DFT results

ditellurium chloride (Pnma); r²SCAN+rVV10; formation energy per atom -0.34 eV per atom
LiTa3N4 (Pnnm); r2SCAN; formation energy per atom -1.37 eV per atom